Calculations on the (10-10) 180° domain wall in wurtzite LiI (IDB* zigzag inversion domain boundary, +3% biaxial strain perpendicular to the c axis) with r2SCAN+rVV10 yield an avg. Li bond length, mid-domain of 2.784 Å, a lav(Li), domain wall of 2.786 Å and a mean bond length of Li at the moving wall's transition state of 2.776 Å.
With r2SCAN+rVV10, we obtain for the 180° domain wall on (11-20) in R3c LiNbO3 (the Y wall, at +2% biaxial strain across the polar axis) an avg. Li bond length, mid-domain of 2.173 Å, an avg. Nb bond length, mid-domain of 2.009 Å, a lav(Li), domain wall of 2.185 Å, a lav(Nb), domain wall of 1.999 Å, a mean bond length of Li at the moving wall's transition state of 2.166 Å and a mean bond length of Nb at the moving wall's transition state of 2.000 Å.
With r2SCAN+rVV10, we obtain for the 180° DW parallel to (10-10) in R3c LiTaO₃ (X wall, +1% biaxial strain perpendicular to the polar axis) an avg. Li bond length, mid-domain of 2.166 Å, an avg. Ta bond length, mid-domain of 1.991 Å, a lav(Li), domain wall of 2.190 Å, a lav(Ta), domain wall of 1.986 Å, a mean bond length of Li at the moving wall's transition state of 2.162 Å and a mean bond length of Ta at the moving wall's transition state of 1.986 Å.